Computed values

compound	case	method	remark	standard free energy change ΔG° at 25 °C [kJ mol⁻¹]
aqueous conversion of [Co(C2H4NO2)3]⁻ (octahedral, quartet, ligand bound by 3 amine N and 3 carboxyl O) to [Co(C2H4NO2)3]⁻ (square pyramidal, doublet, ligand bound by 3 amine N and 2 carboxyl O)	ligand, in any protonation state: glycinate	ωB97M-V/SMD//B3LYP-D4 with no outer waters	not checked against measurements	66.1
aqueous conversion of [Ag(C2H3N3)2]⁺ (linear, singlet, ligand bound by 2 ring N, protonated at ring N ×2) to [Ag(C2H3N3)2(H2O)]⁺ (T-shaped, singlet, ligand bound by 2 ring N, protonated at ring N ×2)	balanced by liquid water; ligand, in any protonation state: 1,2,4-triazole	ωB97M-V/SMD//B3LYP-D4 with 12 explicit outer waters and a learned potential's vibrations	not checked against measurements; unsure by about 10 kJ/mol	5.0